1. La1 Ni1 Sn3 [I4mm]: r2SCAN closest Ni–Sn contact distance 2.48 Å, closest La–Ni contact distance 3.38 Å
2. Mn1 Ni1 O6 Y2 [C2/m]: r²SCAN+U K/μ 2.84, longitudinal sound velocity 6.71 km/s, shear sound velocity 3.29 km/s, mean sound velocity v_m 3.69 km/s, characteristic Debye temperature Θ 496 K, minimum phonon thermal conductivity 1.5 W/(m K)
3. ScZrAuZn [Pmm2]: r2SCAN occupation n_3d per Zn atom 9.9, band center ε_3d − E_F of occupied Zn states -7.34 eV
4. Ca1 O6 Pu1 Ra2 [C2/m]: r²SCAN+U V/N 16.7 Å^3/atom
5. Mg3 Rh1 Ru2 Sn3 [P-62m]: r2SCAN CIE L* 73, CIELAB a* 3, CIE b* 10, CIE 1976 a,b chroma 11
6. Na2BiAtO6 [P21/c]: r2SCAN electric field gradient V_zz at Na -0.85 ×10²¹ V/m², asymmetry parameter of the electric field gradient at Na 0.19, Na quadrupolar coupling magnitude 2.14 MHz, highest Na NQR frequency 1.07 MHz, electric field gradient V_zz at Bi 4.16 ×10²¹ V/m², asymmetry parameter of the electric field gradient at Bi 0.98
7. CrRh9Pt2 [P4/mmm]: r2SCAN Fermi-level density of states g(E_F) in the presence of SOC 1.19 per eV per atom, atomisation energy per atom including spin-orbit effects 5.16 eV/atom
8. Ba2 Ir1 Pd1 Sr6 [Fm-3m]: r2SCAN bulk modulus 20.1 GPa